First-principles data

Compound & System & Theory & Remark & Activation free energy at 25 °C (largest rise from the reactants or any earlier minimum) [kJ mol⁻¹] \\
\hline
the aqueous cleavage of the Si-N bond of Si(NH2)2(OH)-N(SiH3)2 (a cluster model of silicon nitride) by two HF & 3 further explicit waters, etchant at 1 mol/L, its parts already together, an alternative to the lowest path found, associative path & ωB97M-V/SMD//B3LYP-D4 & this method missed its lab check; the vibrations don't confirm a saddle; ωB97M-V's Si-N barriers are far below those from measured etch rates & 87.7 \\